DFT results

We ran r2SCAN+rVV10 on CaMnIn$_{4}$Se$_{8}$ (R3m, #160) and found that its average Ca Bader charge is 1.47 e, its average Mn Bader charge is 1.20 e, its average In Bader charge is 1.24 e and its average Se Bader charge is -0.95 e.

When Ni$_{3}$TiS$_{4}$ (P$\bar{4}$3m, #215) is calculated with r2SCAN, the average Ni Bader charge is 0.53 e, the average Ti Bader charge is 1.59 e and the average S Bader charge is -0.79 e.

We ran r2SCAN on NZP-type RbHf$_{2}$(PO$_{4}$)$_{3}$ and found that its average Rb Bader charge is 0.91 e, its average Hf Bader charge is 2.86 e, its average P Bader charge is 3.92 e and its average O Bader charge is -1.53 e.

When BaSrPt10 (Pmmm) is calculated with r2SCAN, the average Ba Bader charge is 1.36 e, the average Sr Bader charge is 1.48 e and the average Pt Bader charge is -0.28 e.

When Cs$_{3}$ZnF$_{6}$ (C2/m, #12) is calculated with r2SCAN, the average Cs Bader charge is 0.93 e, the average Zn Bader charge is 1.69 e and the average F Bader charge is -0.75 e.

When Ba$_{8}$RhPd$_{2}$Ag (P2/m, #10) is calculated with r2SCAN, the average Ba Bader charge is 0.88 e, the average Rh Bader charge is -2.02 e, the average Pd Bader charge is -1.75 e and the average Ag Bader charge is -1.52 e.

When Ta$_{3}$Mo$_{13}$ (Amm2, #38) is calculated with r2SCAN, the average Ta Bader charge is 0.62 e and the average Mo Bader charge is -0.14 e.

When GaAlSn (P2$_{1}$/m, #11) is calculated with r2SCAN, the average Ga Bader charge is -0.51 e, the average Al Bader charge is 0.67 e and the average Sn Bader charge is -0.16 e.

We ran r2SCAN+rVV10 on IrHCl6 (C2/m) and found that its average Ir Bader charge is 1.35 e, its average H Bader charge is 0.42 e and its average Cl Bader charge is -0.30 e.

We ran r2SCAN on HfNbCAs (P6$_{3}$mc, #186) and found that its average Hf Bader charge is 1.81 e, its average Nb Bader charge is 1.50 e, its average C Bader charge is -2.04 e and its average As Bader charge is -1.27 e.

We ran r2SCAN on Ta$_{2}$Al$_{3}$ (Fdd2, #43) and found that its average Ta Bader charge is -0.02 e and its average Al Bader charge is 0.01 e.

When C22H36N6NiO2S4 (P-1) is calculated with r2SCAN+rVV10, the average N Bader charge is -1.32 e, the average H Bader charge is 0.07 e, the average Ni Bader charge is 0.54 e, the average C Bader charge is 0.36 e, the average O Bader charge is -1.25 e and the average S Bader charge is -0.10 e.

We ran r2SCAN on Sr$_{8}$Au$_{2}$In (C2/m, #12) and found that its average Sr Bader charge is 1.03 e, its average Au Bader charge is -2.74 e and its average In Bader charge is -2.77 e.

When Al2P4S13 (P-1) is calculated with r2SCAN+rVV10, the average Al Bader charge is 2.36 e, the average P Bader charge is 1.58 e and the average S Bader charge is -0.85 e.

When K$_{3}$AmF$_{8}$ (I4/mmm, #139) is calculated with r2SCAN, the average K Bader charge is 0.91 e, the average Am Bader charge is 2.87 e and the average F Bader charge is -0.70 e.

When Cs$_{3}$Y$_{2}$NpS$_{6}$ (C2/m, #12) is calculated with r2SCAN+rVV10, the average Cs Bader charge is 0.78 e, the average Y Bader charge is 2.03 e, the average Np Bader charge is 1.90 e and the average S Bader charge is -1.39 e.

We ran r2SCAN on La$_{10}$Sn$_{3}$Ge$_{3}$ (P$\bar{6}$2m, #189) and found that its average La Bader charge is 1.15 e, its average Sn Bader charge is -1.91 e and its average Ge Bader charge is -1.92 e.

We ran r2SCAN on La2Ag3ZnIn4 (P-4m2) and found that its average La Bader charge is 1.55 e, its average Ag Bader charge is -0.77 e, its average Zn Bader charge is -0.25 e and its average In Bader charge is -0.13 e.

When La8Zn2Si (C2/m) is calculated with r2SCAN, the average La Bader charge is 0.67 e, the average Zn Bader charge is -1.65 e and the average Si Bader charge is -2.04 e.

We ran r2SCAN on ScMgNiIr (F$\bar{4}$3m, #216) and found that its average Sc Bader charge is 1.57 e, its average Mg Bader charge is 1.59 e, its average Ni Bader charge is -0.84 e and its average Ir Bader charge is -2.32 e.

When Na3Ca2BiO6 (Fddd) is calculated with r2SCAN, the average Na Bader charge is 0.86 e, the average Ca Bader charge is 1.56 e, the average Bi Bader charge is 2.46 e and the average O Bader charge is -1.36 e.

When CaY15O24 (C2) is calculated with r2SCAN, the average Ca Bader charge is 1.57 e, the average Y Bader charge is 2.21 e and the average O Bader charge is -1.45 e.

When Li$_{6}$V$_{2}$OF$_{11}$ (P1, #1) is calculated with r2SCAN+U, the average Li Bader charge is 0.92 e, the average V Bader charge is 2.21 e, the average O Bader charge is -1.06 e and the average F Bader charge is -0.81 e.

When Y$_{3}$ZnIn$_{2}$ (P$\bar{3}$m1, #164) is calculated with r2SCAN, the average Y Bader charge is 1.43 e, the average Zn Bader charge is -1.17 e and the average In Bader charge is -1.57 e.

When beta-rhenium tetrachloride is calculated with r2SCAN+rVV10, the average Re Bader charge is 1.71 e and the average Cl Bader charge is -0.43 e.

We ran r2SCAN+rVV10 on C$_{14}$H$_{9}$O$_{10}$S$_{2}$Yb (P$\bar{1}$, #2) and found that its average Yb Bader charge is 2.30 e, its average H Bader charge is 0.29 e, its average C Bader charge is 0.11 e, its average O Bader charge is -1.34 e and its average S Bader charge is 3.42 e.

We ran r2SCAN on BaSr5Ca2 (Pbam) and found that its average Ba Bader charge is 0.51 e, its average Sr Bader charge is 0.42 e and its average Ca Bader charge is -1.30 e.

We ran r2SCAN on ZrCoIn (P$\bar{6}$2m, #189) and found that its average Zr Bader charge is 1.40 e, its average Co Bader charge is -1.06 e and its average In Bader charge is -0.34 e.

We ran r2SCAN on LiGdPdSn (F-43m) and found that its average Li Bader charge is 0.84 e, its average Gd Bader charge is 1.39 e, its average Pd Bader charge is -1.31 e and its average Sn Bader charge is -0.92 e.

When MgHf$_{3}$In$_{4}$ (Pmna, #53) is calculated with r2SCAN, the average Mg Bader charge is 1.47 e, the average Hf Bader charge is 0.78 e and the average In Bader charge is -0.95 e.

We ran r2SCAN on La$_{2}$Ni$_{3}$Ga$_{4}$Al (P$\bar{4}$m2, #115) and found that its average La Bader charge is 1.50 e, its average Ni Bader charge is -0.67 e, its average Ga Bader charge is -0.54 e and its average Al Bader charge is 1.20 e.

We ran r2SCAN on CaPt$_{4}$Sb$_{2}$ (P4$_{2}$/mnm, #136) and found that its average Ca Bader charge is 1.45 e, its average Pt Bader charge is -0.61 e and its average Sb Bader charge is 0.49 e.